Formula  Space group  Case  Functional  Remark  Result
an O vacancy near the interface of SiO2 on the polar faces of 4H-SiC  -  3.5 Å into the amorphous SiO2 from interface 1, the Si face, (0001), of 4H-SiC against SiO2, total charge 0, reaction: Si-Si + a free H atom → Si• + H-Si, or a bridge of H  LC-ωPBE  one path at one site in one model; the start is hardly a minimum; the reactants have a lower arrangement; the products have a lower arrangement; not checked against measurements  ΔE_rxn -2.13 eV
N2OSi2  Cmc21, #36  Ni_Si defect, net spin 5 μB at charge +1 and 4 μB at charge 0  HSE06 hybrid DFT  the spin is unsure; such values missed their lab check  emission linewidth at 0 K for electron capture by the +1 charge state 0.54 eV
the reaction RhCl(CO)2* + Si* → Rh(CO)2* + SiCl* on Rh(211) precovered with 3.7 Si per nm²  -  1.07 nm² cell  harmonic transition-state theory on r2SCAN+rVV10//rev-vdW-DF2  the same calculation in rev-vdW-DF2 missed its lab check on clean surfaces' barriers; a bond is so stretched that an adsorbate may be little more than its pieces; a ligand is bound by another atom than usual; an adsorbed state may be short-lived; it may split as it lands; the slab's lower magnetic state isn't used; may be too fast, as any rise to the separated fragments isn't counted  log10(kf/s⁻¹) at 200 °C, per site at unit coverages 2.7; log10(kf/s⁻¹) at 300 °C, per site at unit coverages 4.5; log10(kf/s⁻¹) at 400 °C, per site at unit coverages 5.7
unterminated a-Al2O3 slab  -  etch step CH3F(g) → CH3 (on 1 O) + F (on 1 Al), with the surface's O-Al and O-Al formed, and O-Al parted (CH3F breaking its C-F bond), 1.11 nm² cell  transition-state theory on rev-vdW-DF2//r2SCAN+rVV10  not checked against measurements; one patch of a glass that a learned potential made  log₁₀ of the barrier-crossing rate (s⁻¹ per free site) from the gas phase at 250 °C and 1 Torr 0.7; log₁₀ of the barrier-crossing rate (s⁻¹ per free site) from the gas phase at 600 °C and 1 Torr 1.5; base-10 logarithm of the first-order rate constant in s⁻¹ for reaction of the adsorbed reactant at 25 °C -2.5; base-10 logarithm of the first-order rate constant in s⁻¹ for reaction of the adsorbed reactant at 250 °C 3.9; base-10 logarithm of the first-order rate constant in s⁻¹ for reaction of the adsorbed reactant at 600 °C 7.3
amorphous InGaZnO_x (In/Ga/Zn molar ratio 3/2/1)  -  O atom (bonded to 1 In, 1 Ga and 2 Zn; 2.70 Å from the defect) at an O vacancy (charge +2; the missing O was bonded to 1 In, 2 Ga and 1 Zn; nearest metals In at 2.3 Å, Ga at 2.3 Å, Ga at 2.4 Å, Zn at 2.9 Å and Ga at 3.0 Å)  r2SCAN meta-GGA  not checked against measurements; a learned potential made the glass; without the cell's charged background, about 0.2 eV higher per unit of positive charge; with the core hole its sign may differ  initial-state oxygen 1s core-electron binding energy minus its mean value in the film without defects 0.44 eV; initial-state O 1s core-level shift (CLS) from the same atom's binding energy in the pristine structure 0.14 eV
CH3OH* → CH3O* + H* on Cp-precovered Ir(211) (1.6 Cp/nm²)  -  1.82 nm² cell  RPBE//rev-vdW-DF2  not checked against measurements  ΔE of reaction with adsorbates at infinite separation -0.71 eV
H-terminated Ge(100)-(2×1) (one H per dimer atom)  -  band of the symmetric N-C stretch of CH3 bonded to N (3 modes per cell) at the reacting site after the step Ge-H* + Hf(NMe2)4 → Ge-Hf(NMe2)3* + HNMe2, 1.3 nm² cell  r2SCAN+rVV10  the product may have lower forms  average length of the bonds undergoing the stretching vibration 1.450 Å; longitudinal interatomic force constant (Cartesian IFC) of the bond 20.1 eV/Å²; weight of the assigned motion in the band 75 %
AlAs  F-43m, #216  Mn on Al's site at the Al core of the 30° Shockley partial, Burgers vector 1/6⟨112⟩, line along ⟨110⟩, glide plane (111), core structure: glide set, with its core atoms paired along the line, one defect per 16.1 Å of line  r2SCAN meta-GGA  -  dNN(Mn), bulk, q = -1 2.51 Å; net charge on the manganese atom from Löwdin population analysis, for the bulk defect with total charge -1 1.09 e; local magnetic moment of Mn in the bulk host, charge state -1 (Hirshfeld partitioning) 4.40 μB
a single Hf adatom on bare GaN(10-10)  -  -  rev-vdW-DF2  the same calculation in r2SCAN+rVV10 missed its lab check on metal adatoms; the adatom is metastable, as it's lower once it enters or rearranges the surface  adsorption energy referenced to the isolated gas-phase atom (negative if bound) -5.951 eV
Co(TMEDA)Cl2* + Si* → Co(TMEDA)Cl* + SiCl* on Co(0001)  -  tmeda: tetramethylethylenediamine  harmonic transition-state theory on rev-vdW-DF2  this method missed its lab check on barriers; a bond is so stretched that an adsorbate may be little more than its pieces; close to its periodic image, so may depend on the cell's size; only an estimate, as no saddle converged; further bonds break past the saddle  log10(kf/s⁻¹) at 200 °C, per site at unit coverages 8.3; log10(kf/s⁻¹) at 300 °C, per site at unit coverages 9.2; log10(kf/s⁻¹) at 400 °C, per site at unit coverages 9.8
CdMg3Te4  P-43m, #215  Sb_Mg defect, an ordered alloy, with the pure elements as reservoirs  rev-vdW-DF2 with HSE06 band edges  not checked against measurements  energy of defect formation with the Fermi level at the gap centre 2.84 eV; stable charge state q at midgap EF 1 e
amorphous Ga-Zn oxide (Ga:Zn = 5:1)  -  O atom (neighbours Ga at 1.84 Å (which has 4 O), Ga at 1.85 Å (4 O), Ga at 2.15 Å (5 O)), defect-free, quenched sample 1, 1 eV broadening, energy scale calibrated to ZnO's measured peak  LAK with a full core hole on r2SCAN geometries  such values missed their lab check; a learned potential made the glass  photon energy at which the O K-edge absorption cross section first reaches 0.25 Mb 532.35 eV; center of gravity of the O K-edge absorption from 528 to 548 eV 538.65 eV; location of the 1st of 3 maxima in the O K-edge absorption cross-section 534.3 eV; absorption peak position E_peak at the O K edge (peak 2 of 3) 536.6 eV; position of the 3rd of 3 oxygen K-edge X-ray absorption peaks 539.3 eV
detachment of the CCHCHCHCH ring from Mo(cyclo[CCHCHCHCH])(CH2CHCH2)(CO)2* on Mo(321), with the ring and Mo(CH2CHCH2)(CO)2 both remaining adsorbed  -  -  harmonic transition-state theory on RPBE//rev-vdW-DF2  an adsorbate's ring lies on the surface, and has nearly left its metal; the saddle has no imaginary mode on a rigid slab  base-10 logarithm of the forward reaction rate constant in s⁻¹ at 200 °C 8.6; base-10 logarithm of the forward reaction rate constant in s⁻¹ at 300 °C 9.4; base-10 logarithm of the forward reaction rate constant in s⁻¹ at 400 °C 9.9
hydroxylated m-HfO2(-111) (2.3 terminal OH and 2.3 μ-OH per nm²)  -  band of the antisymmetric Hf-O stretch of O bonded to three Hf and Ru (mixed with the Hf-O stretch of O bonded to two Hf and Ru; the lower in wavenumber of 2 such; 2 modes per cell) at the reacting site after the step O-H* + RuCp2 → O-Ru(C5H5)* + CpH, 1.3 nm² cell  r2SCAN+rVV10  such values missed their lab check in r2SCAN+rVV10; the product may have lower forms  minimum harmonic wavenumber among the band's modes 501 cm⁻¹; harmonic wavenumber of the highest mode in the band 527 cm⁻¹
transition state for gas-phase ligand exchange between WH3Cl2 and AlH3 to give WH4Cl and AlH2Cl  -  doublet path, step 1 of 2  ωB97X-D3(BJ)  -  imaginary-mode wavenumber (magnitude) 66 cm⁻¹; W···Al separation in the additional bonding contact between the reactants 2.62 Å; Mayer bond order (MBO) of the additional W–Al bond linking the reactants 0.52; W···H separation in the additional bonding contact between the reactants 1.89 Å; Mayer bond order (MBO) of the additional W–H bond linking the reactants 0.41; net charge of the first reactant fragment from Hirshfeld population analysis -0.16 e
NaCl-type SrO–BaO superlattice with (111) orientation  -  2 and 2 cation planes in turn, stress-free  DFT-LDA  not checked against measurements  total energy minus that of 0.5 rock-salt SrO + 0.5 rock-salt BaO 43.0 meV per formula unit
monoclinic O2Zr  P21/c, #14  Ta_Zr-N_O complex, in its lowest form at each charge  HSE06 hybrid DFT  not checked against measurements  relaxation volume of the defect with charge 0 -2.9 Å^3; biaxial strain coefficient of the formation energy, (001) plane, tensile strain positive, charge state q = 0 66 meV/%; strain derivative of the defect formation energy under uniaxial tension along [100], charge state 0 17 meV/%
the reaction Al(C2H5)3I* → Al(C2H5)2I* + C2H5* on Al-terminated D023-ZrAl3(110)  -  -  rev-vdW-DF2  this method missed its lab check; an earlier saddle may be higher; a reactant or product has no intact minimum  activation energy from the adsorbed reactant 0.42 eV
4H-SiC  P63mc  Si on C's site next to interstitial F, on the quasi-cubic site of C, net spin 0 μB at charge +3 and 1 μB at charge +2  r2SCAN meta-GGA  one charge is never the lowest (negative U)  configuration coordinate displacement ΔQ for the +3/+2 transition 3.50 amu^½ Å; largest shift in atomic position between the relaxed +3 and +2 charge states 0.39 Å
reaction Ni(tmeda)Cl2* → NiCl2* + tmeda* on Al/Ni-terminated NiAl(110) precovered with 3.0 CH3CH(CH2)CH3 per nm²  -  1.64 nm² cell, tmeda: tetramethylethylenediamine  harmonic transition-state theory on optB88-vdW//rev-vdW-DF2  the same calculation in rev-vdW-DF2 missed its lab check on clean surfaces' barriers; the path may rise further; any barrier to entering the layer is left out; only an estimate, as no saddle converged; may be too fast, as any rise to the separated fragments isn't counted  log10 of the probability of reaction per impinging gas molecule at 300 °C, provided the layer does not block it 0.0
cleavage of the Si–Br bond in Si(SiH3)3–Br (a cluster model of halogen-etched silicon) by HF in aqueous solution  -  6 further explicit waters, etchant at 1 mol/L, associative path  ωB97M-V/SMD//B3LYP-D4  this method missed its lab check  free energy of the adduct intermediate relative to the isolated reactants at 25 °C -8.2 kJ mol⁻¹; G_rel of the product complex (25 °C, reference: infinitely separated reactants) -24.4 kJ mol⁻¹
SiO2/GaN structure with polar interfaces  -  N atom (bonded to 1 Si at 1.69 Å and 3 Ga at 1.98 to 2.04 Å; bonded to the added Si; 1.5 Å into the GaN from the interface at the Ga face (0001) of GaN) at a Ga dangling bond (backed by three N) with Si in place of the Ga (charge +2; 1.3 Å into the GaN from the interface at the Ga face (0001) of GaN) in a stack  PBEsol ΔSCF on HSE06 geometries  atoms' shifts narrowly missed their lab check; one small model of the interface  defect-induced shift in the N 1s binding energy of the same atom 1.71 eV; initial-state N 1s binding energy shift relative to the same atom in the defect-free structure 1.63 eV; N 1s ΔBE, final-state part (with defect minus without, same atom) 0.08 eV
Te-doped GaAlAs2 (P-4m2, 1.4×10²¹ cm⁻³, 6.25% of As sites substituted)  -  ordered alloy, periodic array of neutral dopants, at the undoped r2SCAN lattice, no spin-orbit coupling  r2SCAN meta-GGA  not checked against measurements  carrier group velocity at the Fermi surface divided by that of the pristine host band, corrected for the array's zone folding 0.99; unfolded-band spectral weight at kF 98 %; fraction of the band's weight on tellurium at the Fermi surface 4.1 %; percentage contribution of the replaced atom to the undoped band at the Fermi level 2.5 %
argutite (GeO2)  -  Ga_Ge-Al_Ge complex, charge 0, spin 1, about Cs symmetry, nucleus: O with 2 Ge at 1.85 to 1.89 Å and 1 Al at 1.89 Å, 2.68 Å from the atom with the most spin, mean of 2 alike  PBEsol on HSE06 geometries  not a gapped ground state in this method  isotropic ¹⁷O HFCC -1.28 MHz; uniaxial hyperfine constant b of the oxygen-17 nucleus (A∥ = a + 2b) -3.86 MHz; quadrupolar coupling constant χ of oxygen-17 5.53 MHz; Voronoi spin population of the atom 0.055 electrons
amorphous InGaZnO_x (In/Ga/Zn molar ratio 2/1/3)  -  12 O atoms (those within 4 Å of the defect) at an O vacancy holding one H (charge +1; as H on metal; the missing O was bonded to 3 In and 1 Zn; nearest metals In at 2.0 Å, Zn at 2.3 Å, In at 2.4 Å, In at 2.5 Å and Zn at 2.8 Å)  r2SCAN meta-GGA  not checked against measurements; a learned potential made the glass; without the cell's charged background, about 0.2 eV higher per unit of positive charge  mean O 1s binding energy shift in the initial-state approximation, relative to the same atoms without the defect 0.15 eV
SnSSe (Se-Sn-S from the top) on ZrS2 in the AbC BcA stacking  -  sites lettered from the bottom, anions in capitals, strained to a common lattice  r2SCAN+rVV10  not checked against measurements  VBM at Γ relative to the vacuum level above -6.274 eV; VBM weight on layer 1 from the bottom 0.00 %; VBM weight on layer 2 from the bottom 100 %; conduction band minimum at M relative to the top vacuum level -5.131 eV; projected weight of the lowest-energy conduction band state on layer 1 from the bottom 41 %; projected weight of the lowest-energy conduction band state on layer 2 from the bottom 59 %
β-Si3N4(0001) with 6.0 OH and 6.0 NH per nm²  -  band of the N-H stretch of hydrogen-bonded NH bonded to two Si (one mode per cell) at the reacting site after the step O-H* + HfCl4 → O-HfCl3* + HCl, 1.5 nm² cell  DFT (PBEsol)  the product may have lower forms  average length of the bonds undergoing the stretching vibration 1.028 Å
amorphous InGaZnO_x (In/Ga/Zn molar ratio 1/1/4)  -  O atom (of a hydroxyl; neighbours Ga at 1.92 Å (which has 5 O), Zn at 2.00 Å (4 O), In at 2.35 Å (6 O); H at 1.008 Å; 1.01 Å from the defect) at interstitial H (charge +1; as a hydroxyl; nearest metals Zn at 2.4 Å, Ga at 2.4 Å, Zn at 2.6 Å, In at 2.7 Å and Ga at 2.8 Å)  r2SCAN with half a core hole  such values missed their lab check; a learned potential made the glass; includes a lasting rearrangement of the glass  change in oxygen K-edge X-ray absorption onset energy from that of the same atom without the defect 1.95 eV; O K-edge NEXAFS centroid shift referenced to the same atom without the defect 1.24 eV
HfO4Zr  Pc, #7  Ta_Hf-Al_Zr complex, polar orthorhombic phase, Hf and Zr in alternate (001) planes, charge -1, spin 1/2, about C1 symmetry, nucleus: Zr with 7 O at 2.05 to 2.31 Å, 3.43 Å from the atom with the most spin  HSE06 hybrid DFT  hardly checked against measurements for such a metal; the isotropic part lacks core polarization  axial hyperfine parameter b of ⁹¹Zr (defined by A∥ = a + 2b) 0.31 MHz
hydroxylated bixbyite In2O3(111) surface with a bridging OH density of 3.4 nm⁻²  -  reaction O-H* + (O)2InMe* → (O)3In* + CH4 (later ligand exchange; following O-H* + InMe3 → O-InMe2* + CH4 and then O-H* + O-InMe2* → (O)2InMe* + CH4; the grafted In is bonded to three O of the surface), 1.78 nm² cell  r2SCAN+rVV10  charge probably enters the slab's conduction band, so it's sensitive to the k-mesh and method; may be largely strain  d(In-O) of the new bond, product 1.92 Å
the gas-phase oxidative addition IrCl3 + N2H4 → Ir(NH2)2Cl3  -  -  CCSD(T)//ωB97X-D3(BJ)  the same calculation in ωB97M-V missed its lab check on transition metals' reaction enthalpies; strong spin-orbit coupling is left out  enthalpy change of the reaction at 298 K -306.8 kJ mol⁻¹
AlGa3P4  P-43m, #215  B_P defect, an ordered alloy  DD-RSH-CAM  -  emission linewidth at 300 K for electron capture by the -1 charge state 0.31 eV